Calculated properties

hexagonal BFe6Si2 [#189], +3% equibiaxial strain in (0001), other strain components zero by r2SCAN meta-GGA -> calculated band gap 0.00 eV
monoclinic Ag2AuTe2 [#12], +1.2% isotropic strain within the (010) plane by HSE06 hybrid DFT -> calculated band gap 0.00 eV
LaV2Si2C [P4/mmm] by MACE-MPA-0 (machine-learned potential) -> volume 15.6 Å³/atom
orthorhombic NiPt3Te4 [#69], +3% equibiaxial strain in (001), other strain components zero by WC -> calculated band gap 0.00 eV
triclinic C26H26S2 [#2], at 4 GPa by r2SCAN+rVV10 -> electron effective mass 2.02 m_e
monoclinic PtSnTe6Ti [#8], -1.2% isotropic strain within the (010) plane by r2SCAN+rVV10 -> volume 28.7 Å³/atom
tetragonal AgCa2 [#139] by GGA-PBEsol -> formation energy -0.20 eV/atom
tetragonal Ag2HfMgSe4 [#82] by HSE12s (remark: without LO-TO splitting) -> highest zone-center phonon 268 cm-1
MgIn2HfO6 [R-3] by TPSS -> calculated smallest direct gap 2.662 eV
tetragonal Au4CeGaZn [#119] by r2SCAN meta-GGA -> density of states within about 0.4 eV of the Fermi level 0.757 states/eV per atom, spin polarisation near the Fermi level 52.63 %, largest spin moment on one atom 0.879 μB
trigonal NbO6Si2 [#162], +0.75% strain applied along the [0001] axis by SCAN+rVV10 -> density of states within about 0.2 eV of the Fermi level 0.632 states/eV per atom, energy relative to the unstrained cell 0.519 meV/atom, uniaxial stress, positive in tension 2.446 GPa
monoclinic FeLaO6SnSr [#7] by HSE06 hybrid DFT (remark: not the ground state) -> elastic Debye temperature 505.2 K